Pd2Si (P-62m), 0.2 at.% excess Pd by RPBE + transition-state theory with r2SCAN vibrations (remark: the same calculation in r2SCAN missed its lab check on diffusion in compounds; the vibrations may not be converged with the k-points; may not be converged with the cell's size; the crystal distorts easily, so it may depend on the cell; may be far off, as the crystal is nearly unstable; a lower path may exist) -> log₁₀ of the c-axis Pd diffusivity for net mass transport (not the tracer diffusivity) in cm²/s at 100 °C -12.8, log₁₀ of the c-axis Pd diffusivity for net mass transport (not the tracer diffusivity) in cm²/s at 300 °C -9.9, log₁₀ of the c-axis Pd diffusivity for net mass transport (not the tracer diffusivity) in cm²/s at 400 °C -9.2